Simulation summary

Calculations on the reaction Ru(hfac)2(CO)2* → Ru(CF3C(O)CC(CF3)O)(hfac)(CO)2* + H* on Ru(0001) precovered with 5.0 H per nm² (1.59 nm² cell, hfac: hexafluoroacetylacetonate) with harmonic transition-state theory on RPBE//rev-vdW-DF2 (remark: the search may have missed a lower arrangement of the layer; any barrier to entering the layer is left out; may be too fast, as any rise to the separated fragments isn't counted) yield a log10 of the reaction probability per collision from the gas (300 °C, if the layer doesn't block it) of -28.0.
Calculations on the reaction IrCp(CO)2* → IrCp(CO)* + CO* on Ir(100) with harmonic transition-state theory on r2SCAN+rVV10//rev-vdW-DF2 (remark: the same calculation in rev-vdW-DF2 missed its lab check on barriers; it probably has a faster way to split; no saddle, as the path falls straight to the products) yield a log10 of the reaction probability per collision from the gas (300 °C) of 0.0.
With harmonic transition-state theory on optB88-vdW//rev-vdW-DF2, we obtain for the reaction MoCp(CO)2(NO)* → MoCp(CO)(NO)* + CO* on Mo(110) precovered with 6.8 O per nm² (1.75 nm² cell) (remark: the same calculation in rev-vdW-DF2 missed its lab check on clean surfaces' barriers; the barrier may be too high, as the path starts above the reactants' lowest state; may be too fast, as any rise to the separated fragments isn't counted) a log10 of the reaction probability per collision from the gas (300 °C, if the layer doesn't block it) of 0.0.
With harmonic transition-state theory on r2SCAN+rVV10//rev-vdW-DF2, we obtain for Si2H6(ads) → SiH3SiH2(ads) + H(ads) on Rh(111) at a F precoverage of 11.9 nm⁻² (1.01 nm² cell) (remark: the same calculation in rev-vdW-DF2 missed its lab check on clean surfaces' barriers; the saddle has no imaginary mode on a rigid slab; the slab's lower magnetic state isn't used; may be too fast, as any rise to the separated fragments isn't counted; a reactant or product has no intact minimum) a log10 of the reaction probability per collision from the gas (300 °C, if the layer doesn't block it) of 0.0.